Simulation summary

| compound | space group | case | method | remark | result |
|---|---|---|---|---|---|
| Ti5Co6Ni | Immm | - | r²SCAN+SOC | - | orbital moments (spins along a, Ni) 0.069 μB |
| alpha-silicon nitride | P31c, trigonal | Nb-for-Si substitution (Nb(Si)), direct coordinates 0.08 0.51 0, Wyckoff symbol 6c | r²SCAN with HSE06 band edges | - | transition level above valence band (+1/0) 3.07 eV; transition level below conduction band (+1/0) 3.06 eV; transition level above valence band (0/-1) 4.07 eV; transition level below conduction band (0/-1) 2.07 eV; transition level above valence band (-1/-3) 5.56 eV; transition level below conduction band (-1/-3) 0.57 eV |
| In4RhCa | Pmma, orthorhombic | mobile holes (h⁺) | r²SCAN+SOC | The undoped crystal's own electrons and holes change the coefficient by 10 μV/K or more up to 10²⁰ per cm³ at 300 K, up to 10²¹ at 600 K and up to 10²¹ at 900 K, and the second set's often at heavier doping and lower temperature too. Those values hang on the overlap, and on giving electrons and holes the same relaxation time. HSE06 gives these bands no gap | Seebeck coefficient at 900 K (doping 1e+18 per cm³) 6 μV/K; Seebeck coefficient at 900 K (doping 1e+19 per cm³) 6 μV/K; Seebeck coefficient at 900 K (doping 1e+20 per cm³) 5 μV/K; Seebeck coefficient at 900 K (doping 1e+21 per cm³) 5 μV/K |
| Ba3As14 (010) (P2_1/c) with a TaP (001) (I4_1md) overlayer | - | - | r²SCAN+rVV10 | this method failed a lab check: work of separation | work of separation 1.30 J/m² |
| AuAg2La3 | P4/mmm, tetragonal | 197Au Mössbauer resonance | DFT-r2SCAN | - | quadrupole splitting (Au) -0.35 mm/s; field gradient Vzz (Au) -3.27 ×10²¹ V/m²; field gradient's asymmetry (Au) 0.00 |
| FeMo3 | Cmmm, orthorhombic | - | r²SCAN+SOC | - | orbital moments (spins along a, Fe) 0.072 μB |
| thiospinel iron chromium sulfide | - | - | DFT-r2SCAN | - | nearest neighbours (Fe–S) 2.31 Å; nearest neighbours (Cr–S) 2.41 Å |
| K2EuCuCl6 | P-1 | - | r²SCAN+U+rVV10 | - | site moments (Eu) 6.42 μB; site moments (Cu) -0.32 μB |